formula & symmetry & system & theory & remark & result \\
\hline
orthorhombic Cu$_5$Au$_6$ & No. 71 & (001) slab, 17.8 Å slab & HSEsol & doubtful: it includes the strain energy of another functional's geometry & surface formation energy 1.30 J/m² \\
orthorhombic KFr$_3$Cl$_4$ & No. 65 & - & DFT-PBEsol & - & formation enthalpy -1.91 eV per atom \\
Cu2CdSiTe4 & Fmm2 & - & DFT-HSE06 & doubtful: a label or description may not fit the structure that was computed & length of lattice vector a 8.712 angstrom; unit cell dimension b 8.715 angstrom \\
Pb3SSeTe & P21/m & (010) surface, 8.7 Å film & DFT-PBEsol & - & VBM depth below vacuum 4.83 eV \\
La4RhIn & C2/c & (001) surface, 11.2 Å film & DFT-r2SCAN & - & electron work function 2.67 eV \\
monoclinic MnScO$_3$ & No. 14 & $\mathrm{S_{O}}$ center (site 1 of 3), 1 of 24 replaced & DFT-HSE06 & not the ground state & length of lattice vector a 5.083 angstrom; unit cell dimension b 5.413 angstrom; c-axis length 9.074 angstrom; mean distance between the dopant and its 3 nearest neighbours 2.283 angstrom; change in cell volume per atom 2.641 % \\
Mg4In2N & I41/amd & neutral Mg vacancy (11-fold site), 28-atom cell, from the pure elements & SevenNet-l3i5 (machine-learned potential) & - & E$_{form}$ 0.95 eV \\
monoclinic ordered PbSe$_{0.25}$Te$_{0.75}$ & No. 6 & $\mathrm{Sn_{Pb}}$ center (site 3 of 4), 1 of 16 replaced & PET-OMat-S (machine-learned potential) & - & energy of substitution 0.27 eV \\
WMo2Al & P42/mmc & neutral Mo vacancy, 32-atom cell & DFT-PBEsol & - & mean density of states in a window of roughly ±0.4 eV centred on E$_F$ 0.527 states/eV per atom \\
monoclinic PtSn$_2$TaSe$_8$ & No. 6 & neutral $\mathrm{V_{Se}}$ center (site 6 of 8), 36-atom simulation cell & r2SCAN+D3(BJ) & - & mean density of states in a window of roughly ±0.4 eV centred on E$_F$ 0.222 states/eV per atom \\
rhombohedral Ga$_2$InAu$_4$ & No. 166 & (10$\bar{1}$1) slab, 3.6 Å slab & HISS & - & calculated bandgap energy 0.00 eV \\
α-copper indium selenide & - & $\mathrm{Ni_{Cu}}$ center, 10% Ni doping & DFT-HSE06 & doubtful & total spin magnetic moment of the cell 1 μB \\
tetragonal Ru$_2$VSi & No. 123 & $\mathrm{Ta_{V}}$ center, 1 of 8 replaced & HISS & doubtful & total spin magnetic moment of the cell 8.033 μB \\
monoclinic Zn$_2$Pt$_7$Sr$_3$ & No. 12 & $\mathrm{Ga_{Zn}}$ center, 1 of 6 replaced & DFT-r2SCAN & - & energy of substitution -0.40 eV \\
orthorhombic CoMoNbTi & No. 44 & (100) slab, 11.1 Å slab & DFT-r2SCAN & doubtful: it includes the strain energy of another functional's geometry & surface formation energy 2.62 J/m² \\
La2CN3Cl & Cmmm & neutral Cl vacancy, 28-atom cell, from the pure elements & DFT-HSE06 & - & E$_{form}$ 4.47 eV \\
rhombohedral H$_4$MnAs$_3$NS$_6$ & No. 146 & $\mathrm{O_{N}}$ center, 1 of 4 replaced & r2SCAN+rVV10 & doubtful: it includes the strain energy of another functional's geometry & energy of substitution 2.24 eV \\
tetragonal PtRu$_4$Sc$_5$ & No. 123 & (101) slab, 12.5 Å slab & DFT (LDA) & - & mean density of states in a window of roughly ±0.2 eV centred on E$_F$ 0.781 states/eV per atom \\
rhombohedral Al$_3$PtRu$_4$Ti$_2$ & No. 160 & (11$\bar{2}$0) slab, 4.3 Å slab & r2SCAN+SOC & - & calculated bandgap energy 0.00 eV \\
orthorhombic Bi$_2$NiO$_6$ & No. 58 & neutral $\mathrm{Ni_{i}}$ center, 36-atom simulation cell, with respect to the elemental phases & DFT-r2SCAN & doubtful: the cells may be in different spin or electronic states, so their differences needn't come from the stated change & E$_{form}$ -1.26 eV \\
AgMg$_2$Sr & - & (001)-oriented film, ≈13 Å thick, Mg → Cd substitution at the outermost Mg sites & DFT-HSE06 & - & electron work function 3.51 eV \\
orthorhombic Nb$_4$LiO$_6$ & No. 47 & neutral $\mathrm{V_{Nb}}$ center (site 1 of 3), 33-atom simulation cell & r2SCAN+SOC & - & mean density of states in a window of roughly ±0.4 eV centred on E$_F$ 0.252 states/eV per atom \\
monoclinic Pd$_4$PtTa$_2$ & No. 12 & - & TM & doubtful: it includes the strain energy of another functional's geometry & formation enthalpy -0.49 eV per atom \\
trigonal GaIn$_2$As$_2$Sb & No. 164 & - & DFT-PBEsol & - & compression modulus 67 GPa \\